| crystal | symmetry | system | method | substitution energy E_sub [eV] |
|---|---|---|---|---|
| Rb₂AcOsO₆ | #225 | Sr-for-Rb substitution (Sr_Rb), sublattice concentration 1/8 | r2SCAN+SOC | -2.40 |